| formula | space group | case | theory | remark | formation energy with Fermi level at valence band top (charge -1) [eV] | formation energy with Fermi level in mid gap [eV] |
|---|---|---|---|---|---|---|
| ordered AlSb₀.₅As₀.₅ | P4̄m2 | sodium-for-aluminum substitution, atomically ordered alloy, growth limit most favourable to defect formation, sodium and aluminum chemical potentials of -0.88 and -0.48 eV, respectively, measured from the elements | r2SCAN+rVV10 with HSE06 band edges + a polaron self-interaction correction | not checked against measurements | 2.89 | 2.22 |